- monoclinic La3B2N3 (P2/m), (110) facet: r2SCAN (remark: on (110), next to B and La) energy of side-by-side N2 dissociation products with the DFT functional chosen for the trial -3.89 eV